Simulation summary

Formula	Symmetry	Theory	Result	experiment
SrAgTeF	P4/nmm, tetragonal	r²SCAN	density 6.24 g/cm³; energy above competing phases -16 meV/atom; cohesive energy 4.11 eV/atom	-
cadmium iodate (Cd(IO3)2)	P21, monoclinic	r2SCAN+rVV10	density 5.73 g/cm³; energy above competing phases 14 meV/atom; cohesive energy 3.01 eV/atom	Cd(IO3)2 (phase not stated): density 6.43 g/cm³ (298 K)
GeRe2O6	P-31m, trigonal	r²SCAN	density 10.16 g/cm³; energy above competing phases 44 meV/atom; cohesive energy 5.66 eV/atom	-
monazite-type calcium sulfate	-	r2SCAN+rVV10	density 2.85 g/cm³; energy above competing phases 30 meV/atom; cohesive energy 5.20 eV/atom	CaSO4 (Cmcm): cohesive energy 2887.8 kJ/mol (298.15 K, enthalpy of atomisation at 298 K); CaSO4 (orthorhombic, Cmcm): density 2.96 g/cm³ (298 K)
W2Si3As3S4	P-6, hexagonal	r2SCAN+D4	density 5.22 g/cm³	-
Cs4PrDy2BiSeS7	P3m1, trigonal	r²SCAN	density 5.14 g/cm³; energy above competing phases 9 meV/atom	-
Zr2Nb5In	P4/mmm, tetragonal	r²SCAN	density 8.02 g/cm³; energy above competing phases 36 meV/atom; cohesive energy 5.84 eV/atom; states at Fermi level 1.13 per eV per atom	-
Ti5VC4	C2/m, monoclinic	r²SCAN	density 4.80 g/cm³; energy above competing phases 108 meV/atom; cohesive energy 6.61 eV/atom; states at Fermi level 0.66 per eV per atom	-